Calculated properties

AlIn4PSb4 (Imm2) was studied in PBEsol, where its bulk modulus B equals 48 GPa.

Within MACE-MPA-0+D3(BJ) (machine-learned potential), Na10AsPO8Te2 (P-4m2) is found to have a bulk modulus B of 34 GPa.